First-principles data

Hf3Sc5 (space group Pmm2) was studied in DFT-r2SCAN, where its Sc 3d contribution to N(EF) in states per eV per Sc atom equals 0.78 and its Hf 5d contribution to N(EF) in states per eV per Hf atom equals 0.72.